Calculated properties

TASK run on hexagonal Co (P6/mmm) finished: theoretical VBM–CBM gap = 0.0 eV; vs lab value: Co (P63/mmc): band gap = 0 eV (a metal, no gap)
DFT-LDA run on trigonal Co2AlSi2 (P-3m1), Mg-for-Si substitution (MgSi), Mg doping level: 8.33% finished: density of states N(E) averaged over approximately EF ± 0.4 eV = 0.451 states/eV per atom
r2SCAN+SOC run on Ti2SiAs3 (P-4m2), neutral As vacancy (8-fold site), 48-atom cell finished: density of states N(E) averaged over approximately EF ± 0.4 eV = 0.340 states/eV per atom
r2SCAN+D3(BJ) run on monoclinic ordered SiS1.5Se0.5 (Cm), As-for-S substitution (AsS) (site 2 of 3), 1 out of 24 finished: net spin magnetic moment per cell = 1 Bohr magnetons, max. atomic spin moment ms = 0.372 Bohr magnetons
HSE06 hybrid DFT run on Y2In3Al3N8 (P-4), neutral In-on-Al antisite (site 1 of 2), 32-atom cell finished: average outward movement of the atoms coordinating the defect site = 0.206 angstrom, max. displacement of host atoms = 0.212 angstrom
PBEsol+DMFT run on cubic MoFe4Pt (F-43m), Mn-for-Mo substitution (MnMo), 1 out of 4 finished: largest long-lived d-shell local moment in the paramagnetic state = 3.628 Bohr magnetons, maximum instantaneous local moment of a d shell = 3.784 Bohr magnetons
r2SCAN meta-GGA run on monoclinic CsCrP2S7 (C2) finished: max. atomic spin moment ms = 2.846 Bohr magnetons
r2SCAN meta-GGA run on gupeiite (Fe3Si), Ru-for-Si substitution (RuSi), 1 out of 8 finished: substitution energy = 1.3 eV
DFT (PBEsol) run on Y2RhSi2 (P4/mbm) finished: theoretical VBM–CBM gap = 0.0 eV
SCAN+rVV10 run on monoclinic In6P4AsSb (C2), neutral P vacancy defect (VP) (site 4 of 4), 36-atom simulation cell, with respect to the elemental phases (remark: doubtful: it includes the strain energy of another functional's geometry) finished: energy of formation = 2.1 eV
AM05 run on trigonal GaAl2As3 (P3m1), Ge-for-As substitution (GeAs) (next to 1 Al and 3 Ga), 1 out of 12 (remark: doubtful) finished: net spin magnetic moment per cell = 0.002 Bohr magnetons, max. atomic spin moment ms = 0.000 Bohr magnetons
DFT-LDA run on InGa5As3Sb3 (Pmm2), neutral Ga vacancy (site 3 of 5), 24-atom cell finished: theoretical electronic gap between occupied and empty levels = 0.000 eV
WC run on triclinic Cd4At7Cl (P1) (remark: doubtful: it includes the strain energy of another functional's geometry) finished: ΔH_mix relative to CdAt2 (I-42d) and CdCl2 (I-42d) = 3.383 meV/atom
r2SCAN meta-GGA run on full-Heusler Co2MnGa (110), t_film = 4.0 Å (remark: doubtful) finished: electron work function = 4.5 eV
r2SCAN meta-GGA run on SrAg2Al5 (Immm), neutral Al vacancy (2-fold site), 32-atom cell, from the pure elements finished: energy of formation = 0.8 eV
DFT (PBEsol) run on orthorhombic Ru5CuAl6 (Immm) finished: density of states N(E) averaged over approximately EF ± 0.4 eV = 0.557 states/eV per atom
PET-OMat-S (machine-learned potential) run on UOs2Si2 (C2/m), neutral Os vacancy, 30-atom cell, from the pure elements finished: energy of formation = 1.8 eV
MS0 run on trigonal PtCu2Zn3 (P-3m1), Mg-for-Zn substitution (MgZn) (next to 7 Cu, 1 Pt and 6 Zn), 1 out of 18 (remark: doubtful) finished: density of states N(E) averaged over approximately EF ± 0.4 eV = 0.286 states/eV per atom
HSE06 hybrid DFT run on monoclinic Ag2CdSnSTe3 (Cm) (remark: doubtful) finished: theoretical largest spacing between adjacent energy levels near the Fermi level = 0.643 eV
rev-vdW-DF2 run on Zr3SOSe3Te (Cm) (remark: doubtful: the cell and its end members may not have kept one structure) finished: ΔH_mix relative to Zr3S2Se3Te (Cm) and Zr3O2Se3Te (Cm) = -1.749 meV/atom
r2SCAN meta-GGA run on MnCoRh2Al4 (I4mm) (remark: doubtful) finished: net spin moment = 0.3 μ_B/atom
DFT (PBEsol) run on BaHfSe3 (Cmcm), (001) surface, 10.4 Å film finished: electron affinity χ = 3.6 eV
DFT (PBEsol) run on TiCrIrZn (F-43m) finished: E_form = -0.3 eV per atom
BEEF-vdW run on BaCN2 (R-3c), Pb substituting for Ba, 1 in 12 finished: theoretical largest spacing between adjacent energy levels near the Fermi level = 1.837 eV, theoretical electronic gap between occupied and empty levels = 1.837 eV